cubic cobalt monogermanide
functional: SevenNet-0 (machine-learned potential)
volume: 12.6 Å³/atom

(001)-oriented orthorhombic ordered Hf₀.₂Ti₀.₈N surface in Immm, t_film = 22.9 Å
functional: PBE
density of states within about 0.2 eV of the Fermi level: 0.450 states/eV per atom

(010)-oriented orthorhombic N3 Ti2 Zr1 surface in Immm, t_film = 4.4 Å
functional: PBEsol
computed band gap: 0.00 eV

Sn4S5Se3 in Cm, neutral Se vacancy (site 2 of 2), 24-atom cell
functional: PBE+D3(BJ)
net spin moment of the cell: 0.000 μB
largest spin moment on one atom: 0.000 μB

Ca1 Ga2, (101̄0) slab, ca. 8 Å thick, outermost gallium exchanged for indium
functional: r2SCAN
remark: doubtful
density of states within about 0.2 eV of the Fermi level: 0.428 states/eV per atom

ScInTa2O8 in P2
functional: r2SCAN
mean distance from In to its 6 nearest neighbours: 2.168 Å
mean distance from Sc to its 6 nearest neighbours: 2.133 Å

LiSn2As2 in R-3m, (11-20) surface, 8.0 Å film
functional: PW91
remark: doubtful: it includes the strain energy of another functional's geometry
surface energy: 0.48 J/m2

orthorhombic TiSiO₄ (titanium orthosilicate) in Pmn2₁, (100) slab, t_film = 8.5 Å
functional: PBEsol
ionization energy: 6.26 eV